Task: estimate the r2SCAN+SOC result for the (110) surface of YSc4 (I4/mmm) (9.3 Å film).
Answer: E_surf 1.14 J m-2

Q: What does r2SCAN give for monoclinic CuBiO2 (C2/m, No. 12)?
A: The electron effective mass m* is 0.38 m_e.

Q: What does r2SCAN give for monoclinic Ti2Mo3S10 (Cm, No. 8) (remark: doubtful: it includes the strain energy of another functional's geometry)?
A: The E_form is -1.11 eV atom⁻¹.

Task: estimate the rev-vdW-DF2 result for a (10-10)-oriented surface of trigonal Ti2Ru3Ga (P-3m1, No. 164) (7.4 Å film).
Answer: near-Fermi-level density of states (DOS, window half-width ≈ 0.2 eV) 0.601 states/eV per atom

Task: estimate the r2SCAN result for a S_{N} center in cubic Zr4N (Pm-3m, No. 221) (1 in 8) (remark: doubtful).
Answer: substitution energy 0.45 eV

Task: estimate the DD-r2SCANH result for a neutral Cu_{i} center in monoclinic MnGeCl4 (C2/m, No. 12) (36-atom cell).
Answer: calculated widest DOS gap near the Fermi level EF 3.264 eV, calculated ε(lowest unoccupied) − ε(highest occupied) 0.820 eV, total spin magnetic moment of the cell 29 μB and maximum local spin moment 4.622 μB

Q: What does SCAN+rVV10 give for orthorhombic Pb8Mg2Te5SSe4 (Amm2, No. 38)?
A: The harmonic mean of the directional hole effective masses is 0.168 m_e.

Q: What does HISS give for a (100) film of IrNi4 (about 8 Å thick ({310} on the underlying cubic axes), with Cu for the outermost Ni)?
A: The magnetization M is 0.84 Bohr magnetons per atom.

Task: estimate the optB88-vdW result for a neutral In_{Bi} center in orthorhombic MgInBi (Pnma, No. 62) (24-atom cell).
Answer: near-Fermi-level density of states (DOS, window half-width ≈ 0.4 eV) 0.346 states/eV per atom

Task: estimate the HSE06 result for an Al_{O} center (site 1 of 3) in γ-trititanium pentoxide (1 in 20) (remark: doubtful: the cell isn't fully relaxed).
Answer: near-Fermi-level density of states (DOS, window half-width ≈ 0.4 eV) 0.129 states/eV per atom

Q: What does LDA give for a (100)-oriented surface of monoclinic RbAgInCl6 (C2, No. 5) (13.8 Å film) (remark: doubtful: it includes the strain energy of another functional's geometry)?
A: The E_surf is 0.24 J m-2.

Task: estimate the r2SCAN result for an Ir_{Co} center (site 2 of 3) in hexagonal NbMoCo4 (P-6m2, No. 187) (1 in 24) (remark: doubtful: the cells may be in different spin or electronic states, so their differences needn't come from the stated change).
Answer: near-Fermi-level density of states (DOS, window half-width ≈ 0.4 eV) 1.060 states/eV per atom